DFT results

## monoclinic CH7P7O4 (Pc, no. 7)
HSE06+D3(BJ) results
remark: doubtful
hole effective mass mh* harmonically averaged over directions: 1.371 m_0

## P (R-3m)
DFT (LDA) results
hole effective mass mh* harmonically averaged over directions: 1.062 m_0
expt.: P (black phosphorus, Cmce): hole mass = 0.436 m_e (single crystal, cyclotron mass, field perpendicular to ab plane, 10.4 meV, cyclotron resonance)

## trigonal Ca1 K2 Se2 (P-3m1, no. 164), +1.6% equibiaxial strain in (10-10), other strain components zero
GLLB-SC results
remark: doubtful
hole effective mass mh* harmonically averaged over directions: 3.179 m_0

## karrooite (magnesium dititanate)
DFT-r2SCAN results
hole effective mass mh* harmonically averaged over directions: 1.077 m_0

## trigonal C3 Ge2 S3 Si1 Zn3 (P31c, no. 159)
DFT-r2SCAN results
hole effective mass mh* harmonically averaged over directions: 0.515 m_0
energy per atom referenced to the P31m-ordered phase with 67% unlike pairs: 2.302 meV per atom

## trigonal Hf3 S5 Se3 Sn1 (P3m1, no. 156)
rev-vdW-DF2 results
hole effective mass mh* harmonically averaged over directions: 0.608 m_0

## tetragonal Al1 Au1 Se4 Sn1 (I-4, no. 82)
MS2 results
hole effective mass mh* harmonically averaged over directions: 0.276 m_0

## Cd2InSbO6 (R3)
PBEsol+D3(BJ) results
hole effective mass mh* harmonically averaged over directions: 2.571 m_0